Simulation summary

Y2Zn3Ge in Fmmm, (111) surface, ending in ZnGe over 2 Y; r2SCAN; surface energy per unit area: 1.11 J m⁻²
(01-1) MgV4O10 surface in P-1, triclinic, top layer O (out of VO), then V (out of VO) and O; r2SCAN+U; surface energy per unit area: 0.68 J m⁻²